Simulation summary

ScAl3Se6 [P-31c]; DFT (r2SCAN); orientationally averaged coefficient of linear thermal expansion αL at 300 K from fully quasiharmonic r²SCAN calculations: 12.3 ppm/K; degree of cancellation of the positive thermal expansivity contribution by negative-γ phonon modes at T = 300 K (r2SCAN meta-GGA): 1 %
Cu4Cd2Zn [R-3]; DFT (r2SCAN); orientationally averaged coefficient of linear thermal expansion αL at 300 K from fully quasiharmonic r²SCAN calculations: 23.4 ppm/K; degree of cancellation of the positive thermal expansivity contribution by negative-γ phonon modes at T = 300 K (r2SCAN meta-GGA): 0.00 %
ZnBeO2 [I-42d]; DFT (r2SCAN); orientationally averaged coefficient of linear thermal expansion αL at 300 K from fully quasiharmonic r²SCAN calculations: 5.5 ppm/K; degree of cancellation of the positive thermal expansivity contribution by negative-γ phonon modes at T = 300 K (r2SCAN meta-GGA): 4 %; ratio of lattice thermal conductivity to coefficient of linear thermal expansion at 300 K (r2SCAN): 4.98 MW/m